* amorphous SiO2 with 4.1 OH per nm², reaction [C4H9O3P]H* + HfCl4 → [C4H9O3P]HfCl3* + HCl at a full inhibitor layer of butylphosphonic acid (bound by BuPO3H2 + OH* → PC4H10O3* + H2O; 3.4 per nm²), 1.45 nm² cell: optB88-vdW//r2SCAN+rVV10 (remark: not checked against measurements; a chelated product may be lower; one patch of a glass that a learned potential made; the slab has a lower form) reaction energy (from the separated reactants to the adsorbed products) -1.26 eV
* low-density a-InGaZnO4 model with ρ = 5.53 g·cm⁻³, Ga atom (bonded to 4 O; 3.99 Å from the defect) at an O vacancy holding two H (charge +2; as one H on metal and a hydroxyl; the missing O was bonded to 2 In, 1 Ga and 1 Zn; nearest metals Ga at 1.7 Å, Zn at 2.0 Å, In at 2.6 Å, In at 2.9 Å and Ga at 3.1 Å): LAK on r2SCAN geometries (remark: such values missed their lab check; a learned potential made the glass) quadrupole coupling C_Q of ⁷¹Ga -18.0 MHz